Calculated properties

1. an isolated pair of neutral La and Pb atoms, lowest electronic state found, head-on collision, by centre-of-mass energy: scalar-relativistic MP2 (remark: not checked against measurements; lacks spin-orbit coupling, which matters here) closest-approach distance at 1 eV 2.253 Å, closest-approach distance at 30 eV 1.662 Å, closest-approach distance at 100 eV 1.337 Å
2. an isolated pair of neutral Re and Tl atoms, lowest electronic state found, head-on collision, by centre-of-mass energy: scalar-relativistic r²SCAN (remark: not checked against measurements) closest-approach distance at 300 eV 1.031 Å, closest-approach distance at 1000 eV 0.785 Å, closest-approach distance at 3000 eV 0.592 Å
3. two-atom system of uncharged La and Re in free space, b = 0 trajectory on the lowest electronic state found, as a function of relative translational energy: scalar-relativistic CCSD(T) (remark: not checked against measurements; lacks spin-orbit coupling, which matters here; less sure, as one determinant describes the pair poorly) closest-approach distance at 300 eV 1.011 Å
4. an isolated pair of neutral Lu and Re atoms, lowest electronic state found, head-on collision, by centre-of-mass energy: scalar-relativistic ωB97M-V (remark: not checked against measurements; lacks spin-orbit coupling, which matters here) closest-approach distance at 1 eV 1.958 Å, closest-approach distance at 3 eV 1.835 Å, closest-approach distance at 10 eV 1.633 Å, closest-approach distance at 30 eV 1.424 Å, closest-approach distance at 100 eV 1.187 Å
5. two-atom system of uncharged Tc and Re in free space, b = 0 trajectory on the lowest electronic state found, as a function of relative translational energy: scalar-relativistic LDA (remark: not checked against measurements) closest-approach distance at 300 eV 0.940 Å, closest-approach distance at 1000 eV 0.716 Å, closest-approach distance at 3000 eV 0.527 Å
6. two-atom system of uncharged Re and Ir in free space, b = 0 trajectory on the lowest electronic state found, as a function of relative translational energy: scalar-relativistic CCSD(T) (remark: not checked against measurements; lacks spin-orbit coupling, which matters here; less sure, as one determinant describes the pair poorly) closest-approach distance at 100 eV 1.215 Å